Calculated properties

formula	symmetry	theory	remark	result
monoclinic SrGa2GeN4	Cc, No. 9	r²SCAN	-	volume 13.0 A^3/atom
triclinic In2CrTe6	P1, No. 1	r²SCAN+rVV10	the magnetic order is undecided	max. atomic moment 3.10 μ_B; magnetisation μ0M 0.03 T; energy by which FM order is favored over the best competing order -12 meV per magnetic atom